DFT results

With r²SCAN+U, averaged at 300 K, we obtain for MnPtI6 (space group #148) a mean hole effective mass mh* of 1.43 m_e.
Calculations on CaAl2As2 (space group R-3m) with r²SCAN+rVV10, averaged at 300 K yield a mean hole effective mass mh* of 0.22 m_e.
Calculations on NbW2HSe6 (space group #8) with r²SCAN, averaged at 300 K yield a mean hole effective mass mh* of 0.81 m_e.
With a calculation of effective masses (r²SCAN on HSE06's structure, without spin-orbit coupling), we obtain for CuAlAsI (space group R3m) a mean hole effective mass mh* of 0.77 m_e, an electron DOS mass of 0.16 m_e, a minimum directional electron effective mass of 0.15 m_e, a largest principal value of the conduction-band effective mass tensor of 0.21 m_e, an energy separation to the next conduction band at the CBM of 1.21 eV and a valence-band DOS effective mass of 3.33 m_e.
Calculations on defect chalcopyrite mercury gallium selenide with r²SCAN+rVV10, averaged at 300 K yield a mean hole effective mass mh* of 0.70 m_e.
Calculations on BaHf(BO3)2 (space group #148) with r²SCAN, averaged at 300 K yield a mean hole effective mass mh* of 3.40 m_e.
With r²SCAN+rVV10, averaged at 300 K, we obtain for chromous chloride (space group #58) a mean hole effective mass mh* of 11.26 m_e.
Calculations on AgMgInI6 (space group R3) with r²SCAN+rVV10, averaged at 300 K yield a mean hole effective mass mh* of 2.92 m_e.
With a calculation of effective masses (r²SCAN on HSE06's structure, without spin-orbit coupling), we obtain for inverse spinel magnesium indium oxide (space group #74) a mean hole effective mass mh* of 3.13 m_e, an electron DOS mass of 0.25 m_e, a minimum directional electron effective mass of 0.25 m_e, a largest principal value of the conduction-band effective mass tensor of 0.26 m_e, an energy separation to the next conduction band at the CBM of 3.09 eV and a valence-band DOS effective mass of 3.66 m_e.
With r²SCAN+rVV10, averaged at 300 K, we obtain for Rb2Hg3Se4 (space group #8) a mean hole effective mass mh* of 1.15 m_e.
With r²SCAN+U+rVV10, averaged at 300 K, we obtain for manganese dibromide (space group #164) a mean hole effective mass mh* of 2.40 m_e.
With r²SCAN, averaged at 300 K, we obtain for SrGeTeO6 (space group #149) a mean hole effective mass mh* of 8.011 m_e.